LDA predicts that trigonal ZnCdBeS₃ (P3m1, no. 156) has a directional harmonic mean hole mass ⟨1/m_h*⟩⁻¹ of 0.461 mₑ.